Calculated properties

- Ta8Rh(100) slab in I4/mmm, No. 139, 9.7 Å thin film: r2SCAN+SOC density of states within about 0.2 eV of the Fermi energy 0.941 states/eV per atom
- Ag5Al2(110) slab in I4/mmm, No. 139, 8.7 Å thin film: r2SCAN density of states within about 0.2 eV of the Fermi energy 0.272 states/eV per atom
- Pt2NiZn in I4/mmm: AM05 density of states within about 0.2 eV of the Fermi energy 1.091 states/eV per atom, avg. Fermi velocity vF 2.481 10⁵ m/s, spin polarization around the Fermi energy -58.65 %, highest spin magnetic moment among all atomic sites 0.660 Bohr magnetons
- ScAgGe in P-6m2, (11-20) surface, 8.6 Å film: r2SCAN density of states within about 0.2 eV of the Fermi energy 0.504 states/eV per atom
- ordered Ta0.5Nb0.5Se4(100) slab in P422, No. 89, 5.9 Å thin film: r2SCAN density of states within about 0.2 eV of the Fermi energy 0.270 states/eV per atom
- CaIr2B2, (010) thin film, roughly 9 angstroms thick: HSE06 density of states within about 0.2 eV of the Fermi energy 0.281 states/eV per atom
- VMnFeAl(110) slab in F-43m, No. 216, 6.0 Å thin film: vdW-DF2 (remark: doubtful) density of states within about 0.2 eV of the Fermi energy 0.967 states/eV per atom, spin polarization around the Fermi energy -41.76 %, highest spin magnetic moment among all atomic sites 3.069 Bohr magnetons
- Cu5Al, (10-10) thin film, approximately 8 Å in thickness, {11-20}-oriented in the parent hexagonal frame, ruthenium in place of the outermost copper: SOGGA density of states within about 0.2 eV of the Fermi energy 0.830 states/eV per atom
- Ag3CuAl2, (110) thin film, around 9 Å in thickness, indices relative to the ordered structure's axes, outermost Ag exchanged for Ir: r2SCAN (remark: doubtful) density of states within about 0.2 eV of the Fermi energy 0.462 states/eV per atom
- Y3ZnGa3Ge2(10-10) slab in P-62m, No. 189, 18.3 Å thin film: PBEsol density of states within about 0.2 eV of the Fermi energy 0.375 states/eV per atom
- TaWMoSi6 in I4mm, No. 107: HSE06 density of states within about 0.2 eV of the Fermi energy 0.154 states/eV per atom
- TaCu2Al in P4mm, (110) surface, 8.0 Å film: PBEsol density of states within about 0.2 eV of the Fermi energy 0.613 states/eV per atom